Calculated properties

Q: What does HSE06 give for Ag2AlLaMg (I-4m2)?
A: The mean atomic volume is 23 Å³ per atom.

Task: estimate the r2SCAN result for Au2IrZn3Zr3 (P-62m).
Answer: basal-plane resistivity due to electron-phonon scattering at 300 K 90.26 μΩ cm, phonon-limited resistivity along the c axis at 300 K 28.30 μΩ cm, λep 0.427 and mean free path le of conduction electrons at 300 K 5.630 nm

Task: estimate the PBEsol result for GeS5Sr4 (I4).
Answer: formation energy from the elements -1.8 eV per atom

Task: estimate the M06-HF result for CdAs2 (I4122) (-1.6% uniaxial strain along [110]).
Answer: calculated band gap Eg 5.3 eV
When unstrained CdAs2 (I4122) is measured, the band gap is 1.0 eV (approximate value, crystalline).

Task: estimate the MACE-MPA-0 (machine-learned potential) result for As2CsMg4P (P4/mmm).
Answer: formation energy from the elements -0.6 eV per atom

Q: What does HSE06 give for HfTi2VN4 (P3m1)?
A: The calculated band gap Eg is 0.0 eV.

Q: What does PBEsol give for GeInSb (Cm) (remark: without LO-TO splitting)?
A: The highest-frequency Γ mode without LO–TO splitting is 109 cm⁻¹.

Q: What does HSE12s give for alpha-quartz germanium(IV) oxide (P3_121) (uniaxially strained by -1.6% along [1-100])?
A: The calculated lowest direct band-gap energy E_dir is 5.937 eV.
Experimentally, unstrained GeO2 (hexagonal, quartz type, P3121) has a band gap of 6.6 eV.